Computed values

[ωB97M-V/SMD//B3LYP-D4] the aqueous cleavage of the Si-N bond of SiF2-NH in the ring SiF2NH(SiH2NH) (a cluster model of silicon nitride) by water (helped by H3PO4), 3 further explicit waters, etchant at 1 mol/L, associative path (remark: this method missed its lab check): ZPE-uncorrected electronic energy of TS6 relative to separated reactants, Si-N breaking = -122.5 kJ/mol, ΔE_elec of the product complex vs. separated reactants = -176.6 kJ/mol